Simulation summary

Zr3RhN (Cmcm), (110) surface, 6.2 Å film; r2SCAN+SOC; theoretical bandgap energy 0.0 eV
Al$_{2}$PN (Cm); PBEsol; VRH shear modulus G 65.45 GPa; E$_{VRH}$ 168.1 GPa; VRH Poisson's ratio 0.284; Vickers hardness H$_{V}$ from an empirical formula 9.884 GPa; polycrystalline longitudinal sound velocity 8.783 km s⁻¹